DFT results

Within optB88-vdW//rev-vdW-DF2, the elementary step CH2C(C)N* → CH2CC* + N* on Si-terminated MoSi2(10-11) (hexagonal phase) (remark: not checked against measurements) is found to have a reaction energy (each species adsorbed separately) of 0.68 eV.

Within r²SCAN, a self-supporting film (orientation (111), thickness 0.46 nm) of Al (Fm-3m) (2 monolayers, 300 K, transport along [1-21]) (remark: not checked against measurements) is found to have a ballistic conductance per width (Fermi level shifted by -0.2 eV) of 10.1 G₀/nm, a ballistic conductance per width (Fermi level shifted by -0.1 eV) of 10.4 G₀/nm, a ballistic conductance per width (Fermi level shifted by +0.1 eV) of 10.3 G₀/nm and a ballistic conductance per width (Fermi level shifted by +0.2 eV) of 9.61 G₀/nm.

Within RPBE//rev-vdW-DF2, CH2CCH2 adsorbed on Mo/N-terminated β-Mo2N(001) (remark: the same calculation in rev-vdW-DF2 missed its lab check on binding energies) is found to have a harmonic free energy of adsorption at 10 Pa (200 °C) of -0.46 eV, a harmonic free energy of adsorption at 10 Pa (300 °C) of -0.18 eV and a harmonic free energy of adsorption at 10 Pa (400 °C) of 0.10 eV.

Within RPBE//rev-vdW-DF2, atomic O adsorbed on Mo(110) precovered with 1.1 PhEt per nm² (1.75 nm² cell, PhEt: ethylbenzene) (remark: the same calculation in rev-vdW-DF2 missed its lab check on clean surfaces) is found to have a formation energy (against H2O(g) and H2(g)) of -1.40 eV.

Within B3LYP-D4/C-PCM with 12 explicit outer waters, aqueous [Zr(SO3)(OH)2(H2O)4] (dodecahedral, singlet, ligand bound by 2 O; ligand, in any protonation state: sulfite) is found to have a mean bond length from Zr to the ligand's O of 2.279 Å, a mean bond length from Zr to hydroxide of 2.059 Å, a mean bond length from Zr to water of 2.321 Å, a number of hydrogen bonds donated to the outer waters of 8 and a number of hydrogen bonds accepted from the outer waters of 7.

chromium-doped zinc blende AlN, 8.33 at.% on the cation sublattice (fully relaxed Al44Cr4N48 supercell, one special quasi-random structure) was studied in LDA (remark: not checked against measurements), where its lattice constant a equals 4.349 Å.

Within RPBE on rescaled r²SCAN geometries, Ta2AlC (P6_3/mmc) is found to have an energy of formation of -0.56 eV per atom.

the reaction C2H2* + O* → CHC* + OH* on Co(0001) was studied in harmonic transition-state theory on rev-vdW-DF2 (remark: this method missed its lab check on barriers), where its log10 of the forward rate constant in s⁻¹ (200 °C, per site at unit coverages) equals -0.9, its log10 of the forward rate constant in s⁻¹ (300 °C, per site at unit coverages) equals 1.6, its log10 of the forward rate constant in s⁻¹ (400 °C, per site at unit coverages) equals 3.4 and its log10 of the backward rate constant in s⁻¹ (300 °C, per site at unit coverages) equals 6.1.

Within r²SCAN+rVV10, a C atom (bonded to H, O and 2 C) of intact adsorbed iPrOH on distorted form of the adsorbate-free c-TaN(100) surface (adsorbed at a surface density of 0.65 × 10¹⁴ per cm²) (remark: the thin slab distorts; the surface is metastable, as it has a lower form) is found to have a bond length C-H of 1.10 Å, a bond length C-O of 1.46 Å, a bond length C-C of 1.51 Å and a height above the adsorbate-free surface's top heavy atom of 2.5 Å.

one iridium atom on an unsupported 1H-phase NbS2 monolayer with one sulfur vacancy on the upper side (adsorption geometry, approach from the underside) was studied in rev-vdW-DF2, where its Bader charge of Ir equals -0.12 e, its Hirshfeld moment of Ir equals 0.00 μB, its net spin moment equals 0 μB, its shortest Ir-S distance equals 2.19 Å and its shortest Ir-Nb distance equals 2.67 Å.

A C atom (bonded to H and 2 C, and to Ru of the surface; one of 3 alike) of intact adsorbed pyridine on clean (110) surface of RuAl (adsorbed at a surface density of 1.00 × 10¹⁴ per cm²) was studied in r²SCAN ΔSCF on r²SCAN+rVV10 geometries (remark: not checked against measurements), where its core-level C 1s binding-energy shift (relative to C bonded to H and 2 C in gaseous pyridine, 1.39 and 1.39 Å from its heavy neighbours, after adding the adsorbate-free surface's work function) equals -2.11 eV, its initial-state part of the C 1s shift (relative to C bonded to H and 2 C in gaseous pyridine, 1.39 and 1.39 Å from its heavy neighbours, after adding the adsorbate-free surface's work function) equals 0.86 eV and its final-state (screening) part of the C 1s shift (relative to C bonded to H and 2 C in gaseous pyridine, 1.39 and 1.39 Å from its heavy neighbours, after adding the adsorbate-free surface's work function) equals -2.97 eV.

Within rev-vdW-DF2, an acac overlayer on the (10-15) face of ruthenium (1.69 nm² cell, acac: acetylacetonate) is found to have a work function (2.4 per nm²) of 3.75 eV, a mean Bader charge per adsorbate (2.4 per nm²) of -0.81 e, a work function (3.0 per nm²) of 3.16 eV, a mean Bader charge per adsorbate (3.0 per nm²) of -0.76 e, a work function (4.1 per nm²) of 3.33 eV and a mean Bader charge per adsorbate (4.1 per nm²) of -0.68 e.